We ran r2SCAN meta-GGA on an O atom (bonded to 2 In and 2 Zn; 3.13 Å from the defect) at interstitial H (charge +1; as a hydroxyl; nearest metals In at 2.6 Å, In at 2.7 Å, In at 2.7 Å, Zn at 2.9 Å and Ga at 2.9 Å) in amorphous multicomponent oxide with In, Ga and Zn cations in a mole ratio of 5:1:6 (remark: not checked against measurements; a learned potential made the glass; includes a lasting rearrangement of the glass; without the cell's charged background, about 0.2 eV higher per unit of positive charge; with the core hole its sign may differ) and found that its initial-state ΔBE(O 1s) vs. the O mean in the defect-free film is 0.09 eV and its defect-induced initial-state shift in the O 1s binding energy of the same atom is 0.10 eV.
We ran r2SCAN meta-GGA on an O atom (bonded to 1 Ga and 2 Zn; 2.60 Å from the defect) at an O vacancy holding one H (charge -1; as H on metal; the missing O was bonded to 1 Ga and 3 Zn; nearest metals Zn at 1.8 Å, Zn at 1.9 Å, Ga at 2.3 Å, Zn at 2.4 Å and Zn at 3.3 Å) in non-crystalline Ga-Zn oxide of metal composition Ga:Zn = 1:2 (remark: not checked against measurements; a learned potential made the glass; metals trap two of the electrons, and in HSE06 such forms are almost never as stable as charge +1; includes a lasting rearrangement of the glass; without the cell's charged background, about 0.2 eV higher per unit of positive charge; with the core hole its sign may differ) and found that its initial-state ΔBE(O 1s) vs. the O mean in the defect-free film is -0.43 eV and its defect-induced initial-state shift in the O 1s binding energy of the same atom is -0.01 eV.
When an O atom (bonded to 3 In and 1 Zn; 3.13 Å from the defect) at an O vacancy (charge 0; the missing O was bonded to 3 In and 1 Zn; nearest metals Zn at 1.6 Å, In at 2.0 Å, In at 2.0 Å, In at 2.9 Å and In at 3.1 Å) in non-crystalline In-Zn oxide of metal composition In:Zn = 1:1 is calculated with r2SCAN meta-GGA (remark: not checked against measurements; a learned potential made the glass; with the core hole its sign may differ), the initial-state ΔBE(O 1s) vs. the O mean in the defect-free film is 0.24 eV and the defect-induced initial-state shift in the O 1s binding energy of the same atom is -0.01 eV.
When an O atom (bonded to 1 In and 2 Zn; to 1 In and 3 Zn without the defect; 3.08 Å from the defect) at an O vacancy (charge 0; the missing O was bonded to 2 In and 2 Zn; nearest metals In at 1.3 Å, Zn at 2.1 Å, In at 2.4 Å, Zn at 3.1 Å and Zn at 3.1 Å) in amorphous In-Ga-Zn oxide (In:Ga:Zn = 2:1:3) is calculated with r2SCAN meta-GGA (remark: not checked against measurements; a learned potential made the glass; with the core hole its sign may differ), the initial-state ΔBE(O 1s) vs. the O mean in the defect-free film is -0.27 eV and the defect-induced initial-state shift in the O 1s binding energy of the same atom is -0.12 eV.
When an O atom (bonded to 1 In and 2 Ga; 3.01 Å from the defect) at an O vacancy holding one H (charge +1; as H on metal; the missing O was bonded to 4 Ga; nearest metals Ga at 1.9 Å, Ga at 2.1 Å, Ga at 2.5 Å, Ga at 2.7 Å and Ga at 3.0 Å) in non-crystalline In-Ga oxide of metal composition In:Ga = 1:5 is calculated with r2SCAN meta-GGA (remark: not checked against measurements; a learned potential made the glass; the structure isn't a minimum in HSE06; includes a lasting rearrangement of the glass; without the cell's charged background, about 0.2 eV higher per unit of positive charge; with the core hole its sign may differ), the initial-state ΔBE(O 1s) vs. the O mean in the defect-free film is -0.61 eV and the defect-induced initial-state shift in the O 1s binding energy of the same atom is -0.26 eV.
We ran r2SCAN meta-GGA on an O atom (bonded to 2 In and 2 Ga; 2.63 Å from the defect) at an O vacancy holding one H (charge -1; as H on metal; the missing O was bonded to 2 In and 1 Ga; nearest metals Ga at 1.8 Å, In at 2.0 Å, In at 2.4 Å, In at 3.4 Å and In at 3.5 Å) in non-crystalline In-Ga oxide of metal composition In:Ga = 2:1 (remark: not checked against measurements; a learned potential made the glass; it may ionize in a larger cell; metals trap two of the electrons, and in HSE06 such forms are almost never as stable as charge +1; includes a lasting rearrangement of the glass; without the cell's charged background, about 0.2 eV higher per unit of positive charge; with the core hole its sign may differ) and found that its initial-state ΔBE(O 1s) vs. the O mean in the defect-free film is 0.01 eV and its defect-induced initial-state shift in the O 1s binding energy of the same atom is 0.26 eV.
When an O atom (bonded to 2 In and 2 Ga; 2.86 Å from the defect) at an O vacancy (charge 0; the missing O was bonded to 3 In and 1 Ga; nearest metals In at 1.7 Å, In at 2.0 Å, In at 2.4 Å, Ga at 2.4 Å and Ga at 3.4 Å) in non-crystalline In-Ga oxide of metal composition In:Ga = 1:1 is calculated with r2SCAN meta-GGA (remark: not checked against measurements; a learned potential made the glass; with the core hole its sign may differ), the initial-state ΔBE(O 1s) vs. the O mean in the defect-free film is -0.09 eV and the defect-induced initial-state shift in the O 1s binding energy of the same atom is 0.31 eV.
When an O atom (bonded to 1 In and 3 Zn; 3.44 Å from the defect) at interstitial H (charge -1; as a hydroxyl; nearest metals Zn at 2.4 Å, Zn at 2.4 Å, Zn at 2.7 Å, Zn at 2.7 Å and Zn at 3.0 Å) in non-crystalline In-Zn oxide of metal composition In:Zn = 1:5 is calculated with r2SCAN meta-GGA (remark: not checked against measurements; a learned potential made the glass; it may ionize in a larger cell; metals trap two of the electrons, and in HSE06 such forms are almost never as stable as charge +1; includes a lasting rearrangement of the glass; without the cell's charged background, about 0.2 eV higher per unit of positive charge; with the core hole its sign may differ), the initial-state ΔBE(O 1s) vs. the O mean in the defect-free film is 0.11 eV and the defect-induced initial-state shift in the O 1s binding energy of the same atom is 0.13 eV.
We ran r2SCAN meta-GGA on an O atom (bonded to 1 In and 2 Ga; to 2 In and 1 Ga without the defect; 3.35 Å from the defect) at interstitial H (charge -1; as a hydroxyl; nearest metals Ga at 2.5 Å, In at 2.7 Å, Ga at 3.1 Å, In at 3.2 Å and Ga at 3.2 Å) in non-crystalline In-Ga oxide of metal composition In:Ga = 1:2 (remark: not checked against measurements; a learned potential made the glass; the structure isn't a minimum in HSE06; metals trap two of the electrons, and in HSE06 such forms are almost never as stable as charge +1; includes a lasting rearrangement of the glass; without the cell's charged background, about 0.2 eV higher per unit of positive charge; with the core hole its sign may differ) and found that its initial-state ΔBE(O 1s) vs. the O mean in the defect-free film is -0.53 eV and its defect-induced initial-state shift in the O 1s binding energy of the same atom is -0.02 eV.
We ran r2SCAN meta-GGA on an O atom (bonded to 2 Ga and 1 Zn; 3.65 Å from the defect) at an O vacancy (charge +2; the missing O was bonded to 2 In and 1 Ga; nearest metals In at 2.2 Å, Ga at 2.8 Å, In at 3.0 Å, Zn at 3.2 Å and Ga at 3.3 Å) in amorphous multicomponent oxide with In, Ga and Zn cations in a mole ratio of 1:3:2 (remark: not checked against measurements; a learned potential made the glass; without the cell's charged background, about 0.2 eV higher per unit of positive charge; with the core hole its sign may differ) and found that its initial-state ΔBE(O 1s) vs. the O mean in the defect-free film is 0.11 eV and its defect-induced initial-state shift in the O 1s binding energy of the same atom is 0.06 eV.
We ran r2SCAN meta-GGA on an O atom (bonded to 4 In; 3.59 Å from the defect) at an O vacancy with one H 3.3 Å away (charge -1; as H on metal; the missing O was bonded to 3 In; the metals nearest to the vacant site are In at 1.4 Å, In at 1.9 Å, In at 2.3 Å, In at 3.1 Å and In at 3.8 Å) in amorphous In$_2$O$_3$ (remark: not checked against measurements; a learned potential made the glass; metals trap two of the electrons, and in HSE06 such forms are almost never as stable as charge +1; without the cell's charged background, about 0.2 eV higher per unit of positive charge; with the core hole its sign may differ) and found that its initial-state ΔBE(O 1s) vs. the O mean in the defect-free film is -0.16 eV and its defect-induced initial-state shift in the O 1s binding energy of the same atom is -0.08 eV.
We ran r2SCAN meta-GGA on an O atom (bonded to 2 In and 1 Zn; 1.64 Å from the defect) at interstitial H (charge +1; as a hydroxyl; nearest metals In at 2.5 Å, In at 2.6 Å, In at 2.7 Å, In at 2.8 Å and Zn at 2.9 Å) in non-crystalline In-Zn oxide of metal composition In:Zn = 5:1 (remark: not checked against measurements; a learned potential made the glass; without the cell's charged background, about 0.2 eV higher per unit of positive charge; with the core hole its sign may differ) and found that its initial-state ΔBE(O 1s) vs. the O mean in the defect-free film is -0.02 eV and its defect-induced initial-state shift in the O 1s binding energy of the same atom is 0.45 eV.
When an O atom (bonded to 1 In, 1 Ga and 1 Zn; 3.45 Å from the defect) at an O vacancy (charge 0; the missing O was bonded to 3 Ga; nearest metals Ga at 1.4 Å, Ga at 1.7 Å, Ga at 2.4 Å, Ga at 3.5 Å and In at 3.6 Å) in amorphous multicomponent oxide with In, Ga and Zn cations in a mole ratio of 1:4:1 is calculated with r2SCAN meta-GGA (remark: not checked against measurements; a learned potential made the glass; with the core hole its sign may differ), the initial-state ΔBE(O 1s) vs. the O mean in the defect-free film is -0.21 eV and the defect-induced initial-state shift in the O 1s binding energy of the same atom is 0.06 eV.
We ran r2SCAN meta-GGA on an O atom (neighbours Ga at 1.85 Å (which has 4 O), Ga at 1.91 Å (5 O), Ga at 1.96 Å (5 O); 2.31 Å from the defect) at an O vacancy (charge +2; the missing O was bonded to 4 Ga; nearest metals Ga at 2.1 Å, Ga at 2.2 Å, Ga at 2.3 Å, Ga at 2.5 Å and Ga at 3.4 Å) in amorphous Ga2O3 (remark: not checked against measurements; a learned potential made the glass; without the cell's charged background, about 0.2 eV higher per unit of positive charge; with the core hole its sign may differ) and found that its initial-state ΔBE(O 1s) vs. the O mean in the defect-free film is 0.71 eV and its defect-induced initial-state shift in the O 1s binding energy of the same atom is 1.00 eV.
We ran r2SCAN meta-GGA on an O atom (bonded to 3 In and 1 Zn; 3.91 Å from the defect) at interstitial H (charge -1; as H on metal; nearest metals In at 1.9 Å, In at 2.1 Å, Ga at 2.3 Å, Ga at 2.6 Å and In at 2.8 Å) in amorphous In-Ga-Zn oxide (In:Ga:Zn = 10:1:1) (remark: not checked against measurements; a learned potential made the glass; usually not the lowest form at this charge; without the cell's charged background, about 0.2 eV higher per unit of positive charge; with the core hole its sign may differ) and found that its initial-state ΔBE(O 1s) vs. the O mean in the defect-free film is -0.25 eV and its defect-induced initial-state shift in the O 1s binding energy of the same atom is 0.04 eV.
When an O atom (bonded to 2 In and 2 Ga; to 2 In, 1 Ga and 1 Zn without the defect; 3.94 Å from the defect) at an O vacancy with one H 3.0 Å away (charge -1; as H on metal; the missing O was bonded to 1 In, 1 Ga and 1 Zn; the metals nearest to the vacant site are Zn at 1.6 Å, In at 2.0 Å, Ga at 2.5 Å, Zn at 3.1 Å and Zn at 3.5 Å) in a-InGaZnO$_4$ (cooling rate 270 K/ps) is calculated with r2SCAN meta-GGA (remark: not checked against measurements; a learned potential made the glass; it may ionize in a larger cell; metals trap two of the electrons, and in HSE06 such forms are almost never as stable as charge +1; includes a lasting rearrangement of the glass; without the cell's charged background, about 0.2 eV higher per unit of positive charge; with the core hole its sign may differ), the initial-state ΔBE(O 1s) vs. the O mean in the defect-free film is 0.01 eV and the defect-induced initial-state shift in the O 1s binding energy of the same atom is 0.34 eV.